Calculated properties

| formula | case | functional | remark | result |
|---|---|---|---|---|
| CH3CH2CHC adsorbed on Ni/Si-terminated NiSi(111) | - | rev-vdW-DF2 | - | d_min(C–Si), adsorbate C to surface Si 1.86 Å; d_min(C–Ni), adsorbate C to surface Ni 2.13 Å; longest C–C bond in the adsorbed species 1.53 Å |
| dehydrated amorphous SiO2 with strained, exposed Si sites and 1.4 free OH/nm² | C atom (bonded to 3 H and C) of intact adsorbed BuSH, adsorbed at an areal density of 0.69/nm² | HSE06 ΔSCF on r2SCAN+rVV10 geometries | not checked against measurements; one small patch, and a learned potential made the glass; the surface is metastable, as it has a lower form | core-level C 1s binding-energy shift (relative to C bonded to 3 H and C in gaseous BuSH) -0.36 eV |
| As dangling bond (back-bonded to two Ga) near the Al2O3/As-terminated GaAs(001) interface | 0.7 Å into the GaAs from interface 1, the upper As-terminated (001) face of GaAs against Al2O3, total charge 0, reaction: among the atoms of As• + H2O, a step that breaks O-H and forms As-H and Al-O | LC-ωPBE | one path at one site in one model; a more direct path may be much lower; the reactants have a lower arrangement; not checked against measurements | forward energy barrier 0.35 eV |
| reactant-side complex (gas-phase oxidative addition, Mo(CO)5 + Si2H6 → Mo(SiH3)2(CO)5) | spin multiplicity 1 | PW6B95-D3(BJ)//ωB97X-D3(BJ) | not checked against measurements | H_rel (298 K, separated reactants as zero) -82.4 kJ mol⁻¹ |